## AsSbSeTe2 (R3m), sheet, 3 layers
HSE06@PBE results
calculated lowest direct bandgap: 0.660 eV